Computed values

Sr2Ag3In4Sn (No. 115) | r²SCAN | nearest neighbours (Ag–In) 2.72 Å | nearest neighbours (In–Sn) 2.90 Å | nearest neighbours (Sr–Ag) 3.50 Å
Nb3Au2 (No. 139) | r²SCAN | nearest neighbours (Nb–Au) 2.84 Å | nearest neighbours (Nb–Nb) 2.85 Å
CsRb3Cl4 (Pm-3m) | r2SCAN+rVV10 | nearest neighbours (Cs–Cl) 3.33 Å | nearest neighbours (Rb–Cl) 3.33 Å
Li6FeBr6Cl2 (No. 139) | r2SCAN+U | nearest neighbours (Fe–Br) 2.63 Å | nearest neighbours (Li–Br) 2.69 Å | nearest neighbours (Li–Cl) 2.69 Å
NaIn2UBr6 (No. 146) | r2SCAN+U | nearest neighbours (U–Br) 2.91 Å | nearest neighbours (Na–Br) 2.93 Å | nearest neighbours (In–Br) 3.29 Å
Tl3Mg2SnCl9 (No. 164) | r2SCAN+rVV10 | nearest neighbours (Mg–Cl) 2.44 Å | nearest neighbours (Sn–Cl) 2.75 Å | nearest neighbours (Tl–Cl) 3.38 Å
Sc3ZnIn (No. 63) | r²SCAN | nearest neighbours (Sc–Zn) 2.93 Å | nearest neighbours (Sc–In) 2.97 Å
La2PdPt4Sb3 (No. 115) | r²SCAN | nearest neighbours (Pt–Sb) 2.55 Å | nearest neighbours (Pd–Pt) 2.66 Å | nearest neighbours (La–Pt) 3.45 Å
MnFe4IrSi2 (P-4m2) | r²SCAN | nearest neighbours (Fe–Fe) 2.45 Å | nearest neighbours (Mn–Fe) 2.45 Å | nearest neighbours (Fe–Si) 2.48 Å | nearest neighbours (Mn–Si) 2.48 Å | nearest neighbours (Ir–Si) 2.50 Å
Cs2CdI3Br (No. 71) | r2SCAN+rVV10 | nearest neighbours (Cd–Br) 2.81 Å | nearest neighbours (Cd–I) 2.93 Å | nearest neighbours (Cs–I) 3.81 Å
Cs2TlAgBr4 (No. 63) | r2SCAN+rVV10 | nearest neighbours (Ag–Br) 2.63 Å | nearest neighbours (Tl–Br) 3.23 Å | nearest neighbours (Cs–Br) 3.54 Å
NaHCl2 (No. 166) | r²SCAN | nearest neighbours (H–Cl) 1.55 Å | nearest neighbours (Na–Cl) 2.81 Å
Ca2Au4SnGe3 (No. 115) | r²SCAN | nearest neighbours (Au–Ge) 2.46 Å | nearest neighbours (Au–Sn) 2.75 Å | nearest neighbours (Ca–Ge) 3.30 Å
Ni3(PO4)(P2O7) (P21/c) | r2SCAN+U | nearest neighbours (P–O) 1.48 Å | nearest neighbours (Ni–O) 1.91 Å
CaTaGe (No. 129) | r²SCAN | nearest neighbours (Ta–Ge) 2.76 Å | nearest neighbours (Ca–Ge) 3.00 Å
CdInAlTeSe3 (P1) | r2SCAN+rVV10 | nearest neighbours (Al–Se) 2.40 Å | nearest neighbours (In–Se) 2.61 Å | nearest neighbours (Al–Te) 2.62 Å | nearest neighbours (Cd–Se) 2.66 Å
TlCoF4 (No. 15) | r2SCAN+U | nearest neighbours (Co–F) 1.83 Å | nearest neighbours (Tl–F) 2.63 Å
Hf3Cu2Ga4 (No. 12) | r²SCAN | nearest neighbours (Cu–Ga) 2.37 Å | nearest neighbours (Hf–Ga) 2.85 Å
TbMnInBr6 (No. 163) | r2SCAN+U+rVV10 | nearest neighbours (Mn–Br) 2.70 Å | nearest neighbours (Tb–Br) 2.80 Å | nearest neighbours (In–Br) 3.23 Å
Ca2LaPt9 (No. 166) | r²SCAN | nearest neighbours (Pt–Pt) 2.68 Å | nearest neighbours (Ca–Pt) 3.10 Å | nearest neighbours (La–Pt) 3.12 Å
In7Sn5Bi (No. 8) | r²SCAN | nearest neighbours (In–In) 2.97 Å | nearest neighbours (In–Sn) 2.99 Å | nearest neighbours (Sn–Sn) 3.00 Å | nearest neighbours (Sn–Bi) 3.14 Å
K2NpTa3O12 (No. 166) | r²SCAN | nearest neighbours (Ta–O) 1.96 Å | nearest neighbours (Np–O) 2.01 Å | nearest neighbours (K–O) 3.02 Å
MnPd6Ga3 (P21/m) | r²SCAN | nearest neighbours (Pd–Ga) 2.52 Å | nearest neighbours (Mn–Pd) 2.73 Å
TaFe3 (No. 225) | r²SCAN | nearest neighbours (Fe–Fe) 2.56 Å | nearest neighbours (Ta–Fe) 2.56 Å